Relaxed structures from a DFT study of these cases:
- WOCl4 adsorbed on a full inhibitor layer of butanethiol (bound by BuSH → C4H9S* + ½ H2; 6.1 per nm²) on bare W(110)
- the reaction WOCl4 → WOCl3* + Cl* at a full inhibitor layer of butanethiol (bound by BuSH → C4H9S* + ½ H2; 6.1 per nm²) on bare W(110)
- the reaction [C4H9S]* + WOCl4 → Cl* + [C4H9S]WOCl3 at a full inhibitor layer of butanethiol (bound by BuSH → C4H9S* + ½ H2; 6.1 per nm²) on bare W(110)
- WOCl4 adsorbed on a full inhibitor layer of butanethiol (bound by BuSH → C4H9S* + ½ H2; 6.1 per nm²), less one molecule per cell, on bare W(110)
- the reaction WOCl4 → WOCl3* + Cl* at a full inhibitor layer of butanethiol (bound by BuSH → C4H9S* + ½ H2; 6.1 per nm²), less one molecule per cell, on bare W(110)
- the reaction WOCl4 → WOCl4* (between the inhibitors) at a full inhibitor layer of butanethiol (bound by BuSH → C4H9S* + ½ H2; 6.1 per nm²), less one molecule per cell, on bare W(110)
- the reaction [C4H9S]* + WOCl4 → Cl* + [C4H9S]WOCl3 at a full inhibitor layer of butanethiol (bound by BuSH → C4H9S* + ½ H2; 6.1 per nm²), less one molecule per cell, on bare W(110)

They can include metastable forms and reference structures, such as a clean host or a free molecule. Learned potentials proposed many of the starting structures, and made any amorphous part.

A slab (C36Cl4H81OS9W85), relaxed in r2SCAN+rVV10 with the first 42 atoms held:
216
Lattice="12.9382 0 0 -5.9863 11.47 0 0 0 32.5" pbc="T T F"
W 3.862 0.273 6
W 11.586 0.819 6
W 6.373 1.365 6
W 1.159 1.912 6
W 8.883 2.458 6
W 3.669 3.004 6
W -1.545 3.55 6
W 6.179 4.096 6
W 0.965 4.643 6
W 8.69 5.189 6
W 3.476 5.735 6
W -1.738 6.281 6
W 5.986 6.827 6
W 0.772 7.374 6
W 8.497 7.92 6
W 3.283 8.466 6
W -1.931 9.012 6
W 5.793 9.558 6
W 0.579 10.104 6
W -4.635 10.651 6
W 3.09 11.197 6
W 0 0 8.235
W 7.724 0.546 8.235
W 2.51 1.092 8.235
W 10.235 1.639 8.235
W 5.021 2.185 8.235
W -0.193 2.731 8.235
W 7.531 3.277 8.235
W 2.317 3.823 8.235
W 10.042 4.37 8.235
W 4.828 4.916 8.235
W -0.386 5.462 8.235
W 7.338 6.008 8.235
W 2.124 6.554 8.235
W -3.09 7.101 8.235
W 4.635 7.647 8.235
W -0.579 8.193 8.235
W 7.145 8.739 8.235
W 1.931 9.285 8.235
W -3.283 9.832 8.235
W 4.441 10.378 8.235
W -0.772 10.924 8.235
W 3.854 0.269 10.449
W 3.687 2.997 10.44
W -1.93 9.009 10.449
W 11.581 0.819 10.481
W 6.383 1.355 10.451
W 1.165 1.913 10.486
W 8.883 2.471 10.457
W -1.54 3.564 10.483
W 6.172 4.1 10.46
W 0.969 4.638 10.485
W 8.687 5.185 10.46
W 3.472 5.743 10.504
W -1.752 6.287 10.456
W 5.985 6.831 10.484
W 0.75 7.365 10.478
W 8.488 7.919 10.456
W 3.267 8.452 10.48
W 5.786 9.551 10.487
W 0.579 10.099 10.464
W -4.639 10.657 10.468
W 3.101 11.203 10.476
W 7.725 0.564 12.618
W 2.522 1.086 12.625
W 5.019 2.164 12.624
W -0.212 2.687 12.611
W 10.036 4.351 12.646
W 4.853 4.892 12.631
W -3.097 7.097 12.629
W -0.579 8.209 12.632
W 7.165 8.746 12.612
W -3.27 9.814 12.647
W 4.428 10.318 12.643
W -0.777 10.912 12.641
W 10.238 1.613 12.714
W 7.542 3.26 12.661
W 2.362 3.782 12.713
W 7.331 5.995 12.656
W 2.117 6.598 12.675
W 1.908 9.296 12.656
W -5.969 11.445 12.743
W -0.434 5.486 12.762
W 4.623 7.63 12.824
S 0.648 4.048 14.363
S 11.047 0.217 14.542
S 4.226 3.419 14.541
S -1.549 6.901 14.518
S 6.548 7.382 14.519
S 0.759 10.787 14.52
S -4.158 11.104 14.511
S 9.003 3.297 14.627
S 3.297 6.715 14.761
H 3.697 0.433 15.786
H 5.945 1.177 15.781
H 2.254 8.674 15.781
H -1.437 8.962 15.752
H 7.71 1.1 15.881
H 5.208 5.155 15.928
H 8.097 5.167 15.866
H 0.079 8.041 15.897
H 8.376 8 15.928
C 2.626 0.414 16.012
C 6.794 0.514 15.969
H 6.142 3.633 15.954
C 5.144 4.072 16.046
C 8.965 4.528 16.042
H 9.865 5.141 15.961
C -1.01 7.975 15.959
C 7.299 8.162 16.04
H 7.1 9.234 15.969
H 2.258 1.441 16.061
C 3.038 7.978 16.089
H 3.415 10.785 16.065
C 10.193 0.052 16.198
H -0.721 2.399 16.191
C 0.731 3.967 16.185
H 3.979 8.533 16.154
H 9.747 1.042 16.326
H 1.636 3.392 16.396
H 0.885 4.993 16.524
H -1.363 3.984 16.593
C -0.511 3.316 16.754
H -3.39 10.042 17.113
H 12.03 0.341 17.274
C 4.433 3.673 17.321
H 3.409 4.062 17.304
H 6.871 6.459 17.278
H -2.579 7.291 17.256
C -1.487 7.387 17.27
C 6.736 7.545 17.306
H 5.654 7.713 17.35
H 5.459 10.153 17.297
H 1.5 10.496 17.347
H -0.238 10.687 17.309
C -3.691 11.088 17.257
C 0.703 11.245 17.284
C 5.137 11.2 17.348
H 4.347 2.581 17.373
H 9.686 3.006 17.372
H 7.951 3.225 17.414
C 8.9 3.77 17.354
H -1.09 6.372 17.371
H 1.709 6.845 17.353
C 2.727 7.255 17.392
H -4.777 11.076 17.404
H 3.395 6.39 17.487
C -0.341 3.012 18.24
H 4.054 0.186 18.35
H -1.475 9.242 18.34
H 6.014 1.488 18.398
H 0.442 2.258 18.373
C 2.969 0.185 18.502
C 6.777 0.707 18.49
H 7.742 1.222 18.472
H 10.017 5.198 18.503
H 5.138 5.294 18.546
H 8.47 7.921 18.519
C -1.062 8.236 18.466
H 0.027 8.357 18.455
H 2.678 1.232 18.631
H -1.265 2.559 18.612
H 6.181 3.89 18.567
C 5.13 4.198 18.575
C 9.061 4.67 18.575
H 8.288 5.444 18.556
C 2.876 8.123 18.636
C 7.393 8.119 18.559
H 2.201 8.982 18.568
H 7.292 9.208 18.552
C 10.446 0.005 18.691
H 10.108 1.048 18.703
H 3.89 8.539 18.66
H -0.698 5.057 18.815
H 3.552 10.868 18.772
H 1.006 4.599 18.894
C -0.014 4.245 19.067
H -3.122 9.82 19.658
H 12.263 0.356 19.822
H -2.584 7.5 19.835
C -1.504 7.673 19.811
C -3.372 10.877 19.76
C 0.622 11.449 19.818
H 4.49 2.626 19.935
C 4.454 3.716 19.851
C 8.996 3.906 19.89
H 3.4 4.003 19.875
H 6.959 6.48 19.926
H 1.58 6.955 19.931
C 2.598 7.352 19.919
C 6.811 7.56 19.85
H 5.735 7.745 19.91
H 5.669 10.172 19.94
H -0.342 10.938 19.872
C 5.369 11.221 19.884
H 9.797 3.164 19.959
H 8.044 3.378 19.997
H 3.278 6.503 20.025
H -1.014 6.725 20.035
H 1.402 10.697 19.958
H -4.44 10.945 19.974
H -0.116 4.055 20.133
O 1.493 2.066 20.585
H -1.264 8.364 20.621
H -2.846 11.267 20.633
H 6.662 0.672 20.659
H 4.928 4.13 20.743
H 9.104 4.575 20.745
H 7.274 8.023 20.724
H 10.864 0.005 20.825
H 2.717 7.983 20.801
W 1.291 2.242 22.244
Cl -0.97 2.73 22.469
Cl 1.668 4.501 22.601
Cl 0.757 0.116 22.977
Cl 3.409 1.878 23.093

A slab (C36Cl4H81OS9W85), relaxed in r2SCAN+rVV10 with the first 42 atoms held:
216
Lattice="12.9382 0 0 -5.9863 11.47 0 0 0 32.5" pbc="T T F"
W 3.862 0.273 6
W 11.586 0.819 6
W 6.373 1.365 6
W 1.159 1.912 6
W 8.883 2.458 6
W 3.669 3.004 6
W -1.545 3.55 6
W 6.179 4.096 6
W 0.965 4.643 6
W 8.69 5.189 6
W 3.476 5.735 6
W -1.738 6.281 6
W 5.986 6.827 6
W 0.772 7.374 6
W 8.497 7.92 6
W 3.283 8.466 6
W -1.931 9.012 6
W 5.793 9.558 6
W 0.579 10.104 6
W -4.635 10.651 6
W 3.09 11.197 6
W 0 0 8.235
W 7.724 0.546 8.235
W 2.51 1.092 8.235
W 10.235 1.639 8.235
W 5.021 2.185 8.235
W -0.193 2.731 8.235
W 7.531 3.277 8.235
W 2.317 3.823 8.235
W 10.042 4.37 8.235
W 4.828 4.916 8.235
W -0.386 5.462 8.235
W 7.338 6.008 8.235
W 2.124 6.554 8.235
W -3.09 7.101 8.235
W 4.635 7.647 8.235
W -0.579 8.193 8.235
W 7.145 8.739 8.235
W 1.931 9.285 8.235
W -3.283 9.832 8.235
W 4.441 10.378 8.235
W -0.772 10.924 8.235
W 3.856 0.269 10.449
W 3.688 2.997 10.441
W -1.928 9.008 10.449
W 11.583 0.818 10.482
W 6.382 1.355 10.451
W 1.167 1.912 10.486
W 8.882 2.472 10.454
W -1.539 3.564 10.482
W 6.171 4.1 10.461
W 0.969 4.637 10.487
W 8.688 5.186 10.461
W 3.472 5.742 10.503
W -1.75 6.288 10.458
W 5.985 6.831 10.484
W 0.752 7.363 10.479
W 8.49 7.918 10.457
W 3.269 8.452 10.478
W 5.788 9.552 10.489
W 0.58 10.099 10.465
W -4.637 10.656 10.465
W 3.101 11.203 10.476
W 7.726 0.566 12.616
W 2.522 1.085 12.624
W 5.018 2.166 12.627
W -0.214 2.684 12.605
W 10.036 4.353 12.644
W 4.851 4.893 12.63
W -3.094 7.098 12.631
W -0.578 8.21 12.633
W 7.164 8.746 12.612
W -3.272 9.814 12.644
W 4.427 10.32 12.643
W -0.776 10.91 12.642
W 10.231 1.617 12.708
W 7.54 3.261 12.659
W 2.36 3.784 12.714
W 7.33 5.997 12.656
W 2.117 6.599 12.674
W 1.91 9.298 12.66
W -5.969 11.44 12.749
W -0.433 5.485 12.774
W 4.625 7.633 12.819
S 0.646 4.026 14.365
S 11.088 0.234 14.515
S 4.226 3.423 14.543
S -1.533 6.912 14.52
S 6.557 7.383 14.525
S 0.776 10.771 14.514
S -4.115 11.1 14.524
S 9.004 3.306 14.626
S 3.304 6.723 14.76
H 3.806 0.348 15.742
H 6.026 1.172 15.801
H 2.263 8.67 15.803
H -1.28 8.953 15.776
H 7.791 1.066 15.852
H 6.162 3.654 15.92
H 5.212 5.165 15.916
H 8.086 5.159 15.878
H 9.855 5.17 15.941
H 8.408 7.976 15.913
H 7.167 9.243 15.944
C 2.743 0.373 16.001
C 6.869 0.494 15.965
C 5.162 4.081 16.033
C 8.97 4.539 16.039
C -0.968 7.928 15.994
H 0.124 7.879 15.979
C 7.337 8.168 16.029
H 2.424 1.415 16.061
C 3.077 7.998 16.084
H 4.007 8.575 16.098
H 3.545 10.806 16.125
C 10.308 0.097 16.208
C 0.809 3.952 16.179
H 9.84 1.078 16.323
H -0.893 2.669 16.384
H 1.594 3.214 16.36
H 1.184 4.933 16.475
H -1.229 4.37 16.646
C -0.497 3.581 16.845
H -3.268 10.019 17.133
H 12.18 0.448 17.206
H -2.653 7.459 17.239
C 4.486 3.673 17.324
H 3.456 4.048 17.335
H 6.87 6.492 17.289
C -1.56 7.39 17.28
C 6.764 7.582 17.305
H 5.631 10.255 17.305
H 1.606 10.487 17.338
H -0.134 10.667 17.332
C -3.571 11.066 17.258
C 0.804 11.231 17.285
C 5.298 11.298 17.331
H 4.418 2.581 17.38
H 9.748 3.041 17.363
H 8.007 3.204 17.411
C 8.938 3.779 17.351
H -1.326 6.325 17.368
H 1.851 6.813 17.401
C 2.843 7.282 17.406
H 5.687 7.779 17.35
H -4.656 11.055 17.408
H 3.561 6.457 17.496
H 4.171 0.202 18.339
H 7.864 1.213 18.448
H 6.137 1.489 18.387
C -0.306 3.395 18.351
H -1.298 9.187 18.43
C 3.086 0.193 18.492
C 6.896 0.704 18.481
H 0.234 2.463 18.539
H 6.276 3.915 18.494
H 10.048 5.176 18.548
H 5.215 5.304 18.522
H 8.327 5.476 18.525
H 8.512 7.931 18.505
C -1.042 8.126 18.514
H 0.054 8.083 18.526
C 7.44 8.15 18.55
H 7.361 9.241 18.539
H 2.782 1.239 18.598
C 5.222 4.209 18.551
C 9.074 4.678 18.577
H 0.1 5.513 18.628
C 2.973 8.179 18.633
H 3.957 8.663 18.619
H 2.239 8.988 18.575
C 10.642 0.143 18.684
H 10.34 1.196 18.685
H -1.287 3.28 18.821
H 1.522 4.49 18.811
H 3.732 11.033 18.789
C 0.448 4.548 19.005
H -2.975 9.856 19.694
H 12.491 0.448 19.772
H -2.685 7.593 19.837
C -1.593 7.569 19.822
C 6.855 7.608 19.848
C -3.245 10.91 19.768
C 0.75 11.466 19.82
H 4.642 2.63 19.93
C 4.616 3.721 19.859
C 8.926 3.918 19.889
H 3.57 4.023 19.949
H 6.973 6.524 19.92
C 2.786 7.412 19.935
H 5.786 7.825 19.919
H 5.837 10.29 19.938
H -0.215 10.959 19.891
C 5.576 11.348 19.864
H 9.676 3.128 19.982
H 7.941 3.448 19.967
H -1.286 6.534 19.98
H 3.509 6.597 20.022
H 1.79 6.968 19.996
H 1.53 10.714 19.965
H -4.315 10.964 19.978
H 0.316 4.549 20.085
O 1.633 2.169 20.502
H -2.728 11.332 20.632
H 6.8 0.701 20.65
H 5.147 4.122 20.723
H 9.049 4.581 20.747
H 7.342 8.056 20.716
H -1.239 8.151 20.675
H 11.1 0.173 20.807
H 2.913 8.061 20.804
W 1.366 2.365 22.15
Cl -0.883 2.975 22.209
Cl 1.832 4.593 22.577
Cl 0.683 0.296 22.913
Cl 3.44 1.888 23.056

A slab (C36Cl4H81OS9W85, net moment 0.7 μB), relaxed in r2SCAN+rVV10 with the first 42 atoms held:
216
Lattice="12.9382 0 0 -5.9863 11.47 0 0 0 32.5" pbc="T T F"
W 3.862 0.273 6
W 11.586 0.819 6
W 6.373 1.365 6
W 1.159 1.912 6
W 8.883 2.458 6
W 3.669 3.004 6
W -1.545 3.55 6
W 6.179 4.096 6
W 0.965 4.643 6
W 8.69 5.189 6
W 3.476 5.735 6
W -1.738 6.281 6
W 5.986 6.827 6
W 0.772 7.374 6
W 8.497 7.92 6
W 3.283 8.466 6
W -1.931 9.012 6
W 5.793 9.558 6
W 0.579 10.104 6
W -4.635 10.651 6
W 3.09 11.197 6
W 0 0 8.235
W 7.724 0.546 8.235
W 2.51 1.092 8.235
W 10.235 1.639 8.235
W 5.021 2.185 8.235
W -0.193 2.731 8.235
W 7.531 3.277 8.235
W 2.317 3.823 8.235
W 10.042 4.37 8.235
W 4.828 4.916 8.235
W -0.386 5.462 8.235
W 7.338 6.008 8.235
W 2.124 6.554 8.235
W -3.09 7.101 8.235
W 4.635 7.647 8.235
W -0.579 8.193 8.235
W 7.145 8.739 8.235
W 1.931 9.285 8.235
W -3.283 9.832 8.235
W 4.441 10.378 8.235
W -0.772 10.924 8.235
W 3.855 0.269 10.449
W 3.689 2.996 10.439
W -1.928 9.009 10.449
W 11.581 0.817 10.483
W 6.383 1.355 10.451
W 1.164 1.912 10.488
W 8.882 2.471 10.454
W -1.54 3.564 10.484
W 6.171 4.1 10.46
W 0.971 4.638 10.485
W 8.688 5.186 10.459
W 3.473 5.742 10.503
W -1.75 6.288 10.457
W 5.985 6.831 10.483
W 0.752 7.363 10.482
W 8.489 7.919 10.457
W 3.268 8.45 10.477
W 5.788 9.553 10.489
W 0.579 10.098 10.464
W -4.636 10.657 10.464
W 3.099 11.202 10.477
W 7.721 0.564 12.615
W 2.52 1.086 12.627
W 5.018 2.165 12.627
W -0.212 2.69 12.61
W 10.037 4.355 12.639
W 4.852 4.892 12.631
W -3.095 7.099 12.63
W -0.579 8.21 12.636
W 7.164 8.747 12.611
W -3.273 9.816 12.646
W 4.418 10.312 12.636
W -0.778 10.913 12.64
W 10.229 1.618 12.715
W 7.539 3.261 12.656
W 2.363 3.781 12.709
W 7.333 5.995 12.656
W 2.118 6.6 12.678
W 1.905 9.295 12.664
W -0.435 5.486 12.773
W 4.627 7.627 12.819
W -5.968 11.443 12.76
S 0.66 4.038 14.367
S 11.09 0.209 14.499
S 4.234 3.423 14.547
S -1.534 6.907 14.517
S 6.563 7.381 14.524
S 0.77 10.745 14.508
S -4.118 11.105 14.525
S 9.017 3.274 14.611
S 3.31 6.72 14.762
H 3.78 0.419 15.739
H 7.821 1.033 15.831
H 6.056 1.152 15.802
H 2.301 8.681 15.809
H -1.273 8.941 15.783
H 6.182 3.655 15.909
H 9.945 5.099 15.928
H 5.229 5.164 15.912
H 8.176 5.154 15.873
H 8.421 7.995 15.893
H 7.158 9.239 15.95
C 2.72 0.387 16.008
C 6.896 0.469 15.957
C 5.181 4.08 16.03
C 9.038 4.502 16.032
C -0.958 7.914 15.993
H 0.133 7.865 15.968
C 7.348 8.166 16.025
H 2.348 1.41 16.092
C 3.111 8.002 16.084
H 4.047 8.567 16.086
H 3.586 10.788 16.139
C 10.346 0.084 16.208
C 0.843 3.978 16.179
H 9.873 1.062 16.322
H -0.836 2.672 16.411
H 1.645 3.257 16.352
H 1.206 4.966 16.465
H -1.19 4.368 16.679
C -0.446 3.59 16.866
H -3.214 10.009 17.103
H 12.227 0.449 17.187
H -2.634 7.432 17.246
C 4.515 3.672 17.326
C 8.986 3.746 17.345
H 3.487 4.053 17.348
H 6.94 6.475 17.284
C -1.54 7.367 17.279
C 6.803 7.561 17.303
H 5.682 10.254 17.302
H 1.644 10.467 17.331
H -0.097 10.642 17.332
C -3.545 11.044 17.255
C 0.84 11.208 17.279
C 5.348 11.297 17.323
H 4.442 2.58 17.381
H 9.771 2.981 17.357
H 8.036 3.206 17.412
H -1.301 6.303 17.359
H 1.887 6.837 17.423
C 2.885 7.294 17.412
H 5.721 7.727 17.358
H -4.625 11 17.428
H 3.594 6.461 17.496
H 4.205 0.178 18.324
H 7.899 1.196 18.437
H 6.17 1.468 18.377
C -0.225 3.407 18.367
H -1.266 9.16 18.431
C 3.121 0.169 18.485
C 6.932 0.685 18.472
H 0.331 2.483 18.546
H 6.319 3.906 18.477
C 5.267 4.203 18.546
H 10.161 5.093 18.536
H 5.263 5.298 18.519
H 8.458 5.481 18.507
H 0.081 8.048 18.524
H 8.549 7.963 18.49
C -1.015 8.097 18.514
C 7.471 8.147 18.544
H 7.358 9.235 18.537
H 2.818 1.214 18.598
C 9.162 4.646 18.566
H 0.157 5.53 18.63
C 3.042 8.193 18.633
H 4.032 8.666 18.602
H 2.316 9.01 18.585
C 10.698 0.15 18.677
H 10.402 1.205 18.675
H 1.594 4.524 18.8
H 3.784 11.047 18.786
H -1.196 3.277 18.854
C 0.522 4.571 19.007
H -2.938 9.827 19.683
H 12.553 0.443 19.759
C -1.567 7.54 19.821
H -2.659 7.562 19.833
C 6.914 7.585 19.845
C -3.201 10.883 19.762
C 0.788 11.448 19.812
H 4.695 2.624 19.93
C 4.673 3.715 19.86
C 8.973 3.903 19.883
H 7.069 6.506 19.916
C 2.867 7.432 19.94
H 5.84 7.767 19.925
H 5.882 10.293 19.937
H -0.172 10.93 19.879
C 5.633 11.354 19.856
H 9.676 3.072 19.979
H 7.963 3.493 19.967
H 3.63 4.021 19.964
H -1.26 6.505 19.981
H 3.576 6.603 20.015
H 1.864 7.005 20.02
H 1.576 10.705 19.963
H -4.268 10.944 19.984
H 0.405 4.573 20.089
O 1.709 2.161 20.473
H 6.825 0.685 20.641
H -2.674 11.301 20.622
H 5.216 4.113 20.719
H 9.138 4.563 20.736
H 7.393 8.048 20.71
H -1.216 8.121 20.675
H 11.163 0.19 20.797
H 3.021 8.079 20.805
W 1.426 2.354 22.121
Cl -0.831 2.971 22.162
Cl 1.892 4.586 22.565
Cl 0.728 0.281 22.88
Cl 3.494 1.868 23.052

A slab (C36H81S9W84), relaxed in r2SCAN+rVV10 with the first 42 atoms held:
210
Lattice="12.9382 0 0 -5.9863 11.47 0 0 0 27.5" pbc="T T F"
W 3.862 0.273 6
W 11.586 0.819 6
W 6.373 1.365 6
W 1.159 1.912 6
W 8.883 2.458 6
W 3.669 3.004 6
W -1.545 3.55 6
W 6.179 4.096 6
W 0.965 4.643 6
W 8.69 5.189 6
W 3.476 5.735 6
W -1.738 6.281 6
W 5.986 6.827 6
W 0.772 7.374 6
W 8.497 7.92 6
W 3.283 8.466 6
W -1.931 9.012 6
W 5.793 9.558 6
W 0.579 10.104 6
W -4.635 10.651 6
W 3.09 11.197 6
W 0 0 8.235
W 7.724 0.546 8.235
W 2.51 1.092 8.235
W 10.235 1.639 8.235
W 5.021 2.185 8.235
W -0.193 2.731 8.235
W 7.531 3.277 8.235
W 2.317 3.823 8.235
W 10.042 4.37 8.235
W 4.828 4.916 8.235
W -0.386 5.462 8.235
W 7.338 6.008 8.235
W 2.124 6.554 8.235
W -3.09 7.101 8.235
W 4.635 7.647 8.235
W -0.579 8.193 8.235
W 7.145 8.739 8.235
W 1.931 9.285 8.235
W -3.283 9.832 8.235
W 4.441 10.378 8.235
W -0.772 10.924 8.235
W 3.693 2.995 10.433
W 8.477 7.933 10.417
W -4.623 10.652 10.445
W 3.866 0.279 10.46
W 11.587 0.821 10.474
W 6.389 1.349 10.451
W 1.159 1.903 10.479
W 8.885 2.487 10.465
W -1.552 3.564 10.521
W 6.164 4.101 10.463
W 0.981 4.639 10.47
W 8.693 5.184 10.476
W 3.476 5.745 10.496
W -1.739 6.292 10.465
W 5.977 6.826 10.484
W 0.746 7.35 10.479
W 3.266 8.453 10.485
W -1.916 9.008 10.472
W 5.783 9.565 10.495
W 0.577 10.086 10.473
W 3.105 11.219 10.48
W 7.705 0.517 12.597
W 2.517 1.102 12.615
W -0.218 2.703 12.636
W 7.514 3.282 12.624
W 2.307 3.798 12.614
W 7.319 5.99 12.637
W -3.098 7.139 12.564
W 7.171 8.742 12.597
W 1.929 9.288 12.594
W -3.317 9.803 12.619
W 5.011 2.149 12.67
W 4.835 4.861 12.68
W 2.138 6.581 12.706
W 4.367 10.286 12.665
W -0.747 10.952 12.661
W 6.956 11.458 12.741
W 10.244 1.666 12.78
W 10.019 4.386 12.759
W -0.341 5.504 12.75
W 4.649 7.605 12.81
W -0.563 8.234 12.775
S 11.229 0.184 14.425
S 0.746 4.051 14.423
S -2.032 6.141 14.425
S 8.975 2.894 14.52
S 6.55 7.395 14.512
S -4.182 11.104 14.506
S 4.419 3.388 14.658
S 3.422 6.633 14.746
S -0.862 9.714 14.768
H 0.65 11.392 15.53
H 3.684 0.627 15.648
H 3.02 8.887 15.556
H 1.421 9.809 15.641
H 6.363 4.387 15.759
H -2.414 7.992 15.839
H 8.212 8.551 15.842
C 2.624 0.567 15.912
H 2.209 1.578 15.896
C 0.504 10.357 15.858
C 5.645 3.613 16.047
C 3.408 7.973 16.011
C 7.162 8.309 16.021
H 6.6 9.247 16.023
H 6.167 2.656 16.133
C 9.399 3.717 16.147
H 10.479 3.878 16.11
H 8.896 4.684 16.074
C -2.435 6.924 16.071
H -0.218 0.522 16.224
C 11.638 0.646 16.168
H 11.41 1.713 16.219
H 2.252 4.419 16.204
C 1.163 4.48 16.18
H 9.469 6.615 16.231
H 4.465 8.154 16.218
H 0.871 5.526 16.269
H 0.82 2.575 17.132
H -0.548 6.979 17.084
H 1.602 7.599 17.122
H 5.155 10.263 17.147
H 3.856 11.431 17.132
H -0.559 3.651 17.188
H 4.395 4.945 17.152
H -3.131 10.322 17.169
C -3.595 11.315 17.223
C 4.94 11.331 17.247
C 0.534 3.624 17.257
C 4.864 3.964 17.299
C -1.561 6.602 17.258
H 7.588 6.609 17.269
H 5.923 7.131 17.338
C 2.686 7.546 17.276
C 6.954 7.505 17.291
C 0.125 10.312 17.333
H 9.409 1.974 17.415
H 7.888 2.84 17.394
C 8.971 2.975 17.393
H 4.041 3.246 17.415
H -1.487 5.522 17.405
H -0.96 10.433 17.434
H -4.666 11.134 17.373
H 2.913 6.495 17.491
H 6.444 0.912 17.752
H 0.361 9.331 17.761
H 1.89 11.403 17.919
C 0.816 11.417 18.129
H 4.009 0.798 18.282
H 2.87 9.442 18.278
C 2.938 0.614 18.422
H -2.107 8.338 18.403
H 2.469 1.603 18.457
H 6.528 4.672 18.472
C -2.152 7.249 18.511
C 7.259 8.324 18.542
C 3.098 8.39 18.475
H 8.283 8.707 18.485
C 11.376 0.368 18.618
C 9.402 3.755 18.635
H 10.491 3.875 18.61
C 5.687 3.977 18.58
C 0.987 4.128 18.628
H 8.992 4.771 18.577
H -3.215 6.992 18.568
H 4.188 8.333 18.575
H 6.612 9.208 18.552
H 12.463 0.246 18.697
H 11.202 1.448 18.669
H 6.124 2.985 18.735
H 2.082 4.107 18.663
H 0.706 5.183 18.728
C 0.583 11.322 19.63
H 0.706 2.28 19.737
H 4.381 5.33 19.657
H 1.36 8.081 19.727
H -2.79 10.377 19.738
H 3.626 11.235 19.737
C -3.289 11.351 19.735
C 0.421 3.334 19.797
H -0.671 3.375 19.818
C 4.856 4.355 19.799
C -1.469 6.821 19.801
H -0.402 7.049 19.781
C 7.066 7.533 19.828
C 2.443 7.954 19.776
H 4.962 10.093 19.842
C 4.715 11.156 19.8
H 7.715 6.652 19.852
H 6.036 7.178 19.919
H -4.357 11.168 19.89
H -0.484 11.332 19.865
H 9.375 2.092 20.029
H 7.907 3.067 20.048
C 8.993 3.112 19.952
H 4.061 3.624 19.97
H -1.571 5.744 19.959
H 2.64 6.898 19.983
H 0.999 10.395 20.033
H 7.036 0.685 20.162
H 3.067 0.448 20.591
H 2.806 8.537 20.626
H 11.015 0.138 20.743
H 5.463 4.409 20.705
H -1.902 7.329 20.666
H 7.292 8.137 20.709
H 0.785 3.724 20.75
H 9.378 3.678 20.804
